Simulation summary

formula  system  method  density of states within about 0.2 eV of the Fermi energy [states/eV per atom]
TaPd₃  (101̄0)-cut slab, approximately 14 Å in thickness, {10-10}-oriented in the parent hexagonal frame, platinum in place of the outermost palladium  HSE06  0.429